compound & space group & theory & result \\
\hline
BaAg2Pa2O7 & Immm, #71 & r²SCAN shifted to the HSE06 gap & real part of the refractive index for E ∥ a at 589 nm 2.10; n_b(589 nm) 2.15; RI at 589 nm (along c) 2.18 \\
K4MgBr6 & R-3c, #167 & r²SCAN+rVV10 shifted to the HSE06 gap & index of refraction at 589 nm for light polarized perpendicular to the c-axis 1.71; RI at 589 nm (along c) 1.72 \\
ZnPdF4 & C2/c, #15 & r²SCAN shifted to the HSE06 gap & n(589 nm) at 18° from c 1.68; n_b(589 nm) 1.68; real part of the refractive index at 589 nm with the electric field 61° off the a axis 1.72 \\
Cs2Zn3SiP4 & C222, #21 & r²SCAN shifted to the HSE06 gap & real part of the refractive index for E ∥ a at 589 nm 3.10; n_b(589 nm) 2.67; RI at 589 nm (along c) 3.09 \\
AgPbPuO5 & C2/c, #15 & r²SCAN shifted to the HSE06 gap & real part of the refractive index at 589 nm with the electric field 23° off the a axis 2.57; n(589 nm) at 47° from c 3.22; n_b(589 nm) 3.25 \\
PbInBr2Cl & Cmcm, #63 & r²SCAN+rVV10 shifted to the HSE06 gap & real part of the refractive index for E ∥ a at 589 nm 2.52; n_b(589 nm) 2.42; RI at 589 nm (along c) 2.34 \\
C6H12CoN8O8 & P-1, #2 & r²SCAN+rVV10 shifted to the HSE06 gap & real part of the refractive index at 589 nm with the electric field 27° off the a axis 1.45; n (λ = 589 nm, E at 13° to b) 1.70; n(589 nm) at 43° from c 1.94 \\
Na2InAlF6 & R3, #146 & r²SCAN shifted to the HSE06 gap & index of refraction at 589 nm for light polarized perpendicular to the c-axis 1.58; RI at 589 nm (along c) 1.60 \\
AgAlSiS4 & I-4, #82 & r²SCAN shifted to the HSE06 gap & index of refraction at 589 nm for light polarized perpendicular to the c-axis 2.32; RI at 589 nm (along c) 2.27 \\
Ag4P2S7 & C2/c, #15 & r²SCAN shifted to the HSE06 gap & n_b(589 nm) 2.57; n(589 nm) at 50° from c 2.58; real part of the refractive index at 589 nm with the electric field 34° off the a axis 2.66 \\
Rb2Ac2PaSe6 & C2/m, #12 & r²SCAN+rVV10 shifted to the HSE06 gap & n(589 nm, E ⊥ ab) 2.05; real part of the refractive index for E ∥ a at 589 nm 2.24; n_b(589 nm) 2.24 \\
KTlB2Br8 & R-3, #148 & r²SCAN+rVV10 shifted to the HSE06 gap & index of refraction at 589 nm for light polarized perpendicular to the c-axis 1.91; RI at 589 nm (along c) 1.90 \\